| formula | symmetry | system | theory | remark | result |
|---|---|---|---|---|---|
| otherwise clean Si(001)-2×1 | - | band of the Si-H stretch of SiH bonded to Ge and two Si (one mode per cell) at the reacting site after the step SiH2* → SiH* + H* (bridging neighbouring atoms of two dimers in one row (Si and Ge)), 2.4 nm² cell | rev-vdW-DF2 | the product may have lower forms | harmonic wavenumber 1990 cm-1 |
| gaseous TiFCl2⁺ | - | singlet, cation of: dichlorofluorotitanium | ωB97X-D3(BJ) | - | harmonic wavenumber (mode 1 of 6 in ascending order) 114 cm-1; harmonic wavenumber (mode 2 of 6 in ascending order) 143 cm-1; harmonic wavenumber (mode 3 of 6 in ascending order) 181 cm-1; harmonic wavenumber (mode 4 of 6 in ascending order) 524 cm-1; harmonic wavenumber (mode 5 of 6 in ascending order) 604 cm-1; harmonic wavenumber (mode 6 of 6 in ascending order) 866 cm-1 |
| bare β-Si3N4(0001) | - | gain peak (mostly the umbrella of CH3 bonded to C) in the infrared difference spectrum (after less before, reacting groups only, field normal to the surface, 20 cm-1 line width) of the step Hf(NEtMe)4 → Hf(NEtMe)3* + NEtMe*, 1.5 nm² cell | r2SCAN+rVV10 | such values missed their lab check in r2SCAN+rVV10; the product may have lower forms | harmonic wavenumber 1383 cm-1 |
| 4H-CSi | - | scandium–hydrogen defect pair (Sc_Si–H_i), 4H polytype, charge 0, Cs symmetry, local vibrational mode: the 2nd highest of 4, a bend or wag of H across its bond to C | RPBE at r2SCAN's lattice | - | harmonic wavenumber 996 cm-1 |
| hydroxylated α-Al2O3(0001), with 15.3 bridging OH per nm² | - | band of the antisymmetric Si-C stretch of CH3 bonded to Si (mixed with the rock of CH3 bonded to Si; 2 modes per cell) at the reacting site after the step O-H* + SiMe3(NMe2) → O-SiMe3* + HNMe2, 1.4 nm² cell | PBEsol | such values missed their lab check in r2SCAN+rVV10; the product may have lower forms | harmonic wavenumber (intensity-weighted mean) 645 cm-1 |
| α-quartz O2Si | - | carbon–vacancy defect pair (CSi–VSi), charge -4, C1 symmetry, local vibrational mode: the 2nd highest of 2 | RPBE at r2SCAN's lattice | its lab check passed, but had no case like this; the structure may be metastable in r2SCAN; may lie within the host's longitudinal optical band | harmonic wavenumber 1207 cm-1 |
| GaInO4Zn | No. 10 | silicon–silicon defect pair (SiGa–SiGa), Ga and Zn ordered in rows, charge +2, Ci but nearly C2h symmetry, local vibrational mode: the 4th highest of 8 | r2SCAN | its lab check passed, but had no case like this | harmonic wavenumber 851 cm-1; harmonic wavenumber (³⁰Si in place of ²⁸Si at both of the defect's Si) 842 cm-1 |
| hydroxylated cubic bixbyite In2O3(111) at a bridging OH coverage of 3.4 per nm² | - | gain peak (mostly the O-H stretch of weakly hydrogen-bonded OH bonded to three In; the higher in wavenumber of 2 such) in the infrared difference spectrum (after less before, reacting groups only, field normal to the surface, 20 cm-1 line width) of the step O-H* + HfCl4 → O-HfCl3* + HCl, 1.8 nm² cell | r2SCAN+rVV10 | such values missed their lab check in r2SCAN+rVV10; the product may have lower forms | harmonic wavenumber 3647 cm-1 |
| (0001)-oriented hexagonal La2O3 with a hydroxylated surface (OH coverage: 10.0 nm⁻²) | - | band of the bend of OH bonded to two La (the higher in wavenumber of 2 such; one mode per cell), 1.2 nm² cell | rev-vdW-DF2 | such values missed their lab check in r2SCAN+rVV10; one of several forms of this termination | harmonic wavenumber 752 cm-1 |
| monoclinic HfO2 | P21/c | C on O's site next to C on O's site, charge -1, at a 4-fold site of O and a 3-fold site of O, C1 symmetry, local vibrational mode: the only one, mainly a stretch of C-C | RPBE at r2SCAN's lattice | its lab check passed, but had no case like this | harmonic wavenumber 1082 cm-1 |
| clean Si0.75Ge0.25(001)-2×1 | - | band of the antisymmetric Si-Cl stretch of Cl bonded to Si (one mode per cell) at the reacting site after the step SiH2Cl2(g) → SiHCl2* + H* (at the two atoms of one dimer (bare Si and bare Si)), 2.4 nm² cell | PBEsol | the product may have lower forms | harmonic wavenumber 554 cm-1 |
| H–Ge(100)(2×1) with one Ge–H bond per dimer atom | - | band of the umbrella of CH3 bonded to Si (3 modes per cell) at the reacting site after the step Ge-H* + SiMe3(NMe2) → Ge-SiMe3* + HNMe2, 1.3 nm² cell | PBEsol | the product may have lower forms | harmonic wavenumber (intensity-weighted mean) 1201 cm-1 |
| AlN(0001) with a full mixed monolayer on the first-layer Al atoms (75% OH, 25% H2O) | - | band of the O-H stretch of weakly hydrogen-bonded OH bonded to Al (the lower in wavenumber of 2 such; 5 modes per cell), 1.0 nm² cell | rev-vdW-DF2 | the slab has an unscreened polarization field | harmonic wavenumber (intensity-weighted mean) 3571 cm-1 |
| gaseous PdCl2 | - | name: palladium dichloride | ωB97X-D3(BJ) | - | harmonic wavenumber (mode 2 of 4 in ascending order) 60 cm-1; harmonic wavenumber (mode 3 of 4 in ascending order) 360 cm-1; harmonic wavenumber (mode 4 of 4 in ascending order) 429 cm-1 |
| gaseous ICN⁺ | - | doublet, cation of: cyanogen iodide | ωB97X-D3(BJ) | - | harmonic wavenumber (mode 1 of 4 in ascending order) 254 cm-1; harmonic wavenumber (mode 2 of 4 in ascending order) 302 cm-1; harmonic wavenumber (mode 3 of 4 in ascending order) 561 cm-1; harmonic wavenumber (mode 4 of 4 in ascending order) 2123 cm-1 |
| gaseous SiHF2⁺ | - | singlet, cation of: difluorosilyl radical | ωB97X-D3(BJ) | - | harmonic wavenumber (mode 1 of 6 in ascending order) 328 cm-1; harmonic wavenumber (mode 2 of 6 in ascending order) 579 cm-1; harmonic wavenumber (mode 3 of 6 in ascending order) 774 cm-1; harmonic wavenumber (mode 4 of 6 in ascending order) 978 cm-1; harmonic wavenumber (mode 5 of 6 in ascending order) 1168 cm-1; harmonic wavenumber (mode 6 of 6 in ascending order) 2394 cm-1 |